Simulation summary

Compound & Symmetry & Case & Method & Result & measured \\
\hline
hcp La (0001) & - & 9.1-Å-thick slab & GGA-PBE & average nearest-neighbour interatomic distance 3.705 angstrom; extent of the slab's atomic coordinates along the surface normal 5.982 angstrom; minimum atomic pair distance r_min 3.705 angstrom & - \\
zinc-blende ZnTe & - & - & GGA-PBEsol & a 6.068 angstrom; mass per unit volume 5.738 g/cm^3; average nearest-neighbour interatomic distance 2.627 angstrom; average distance d_avg from Zn to the 4 nearest atoms 2.627 angstrom & a = 6.104 Å (300 K), density = 5.51 g/cm³ (300 K) \\
Co2HfSi2 (100) & I4/mmm, tetragonal & 3.7-Å-thick slab & GGA-PBE & vacuum work function 4.66 eV & - \\
TaMo2SbN2 & P4mm & (110) surface, 6.5 Å film & GGA-PBEsol & average nearest-neighbour interatomic distance 2.068 angstrom; extent of the slab's atomic coordinates along the surface normal 7.896 angstrom; minimum atomic pair distance r_min 1.809 angstrom & - \\